one-shot HSE06 on r2SCAN+rVV10 orbitals and geometries gives a free-standing (111) film of 5 cation layers cut from rhombohedral (R3) HfO2 (indexed on a 5.1 × 5.1 × 5.1 Å cell, with 1 × (F⁻ added on the positive face and O replaced by F on the negative face) per 44 Å² cell) (remark: not checked against measurements; it may have no barrier to the lower form; only metastable; the k-mesh can miss a band edge) an Eea relative to the bulk conduction-band edge (positively polarised face) of 2.85 eV and an electron affinity from the bulk CBM at the negative polar surface of 2.30 eV.
r2SCAN+rVV10//rev-vdW-DF2 predicts that bond cleavage in Ta(NH2)Cl* yielding Ta(NH)Cl* + H* on ε-TaN(10-11) terminated by N atoms (remark: this method puts whole depositions too far uphill) has a reaction energy with each species adsorbed separately of -1.07 eV.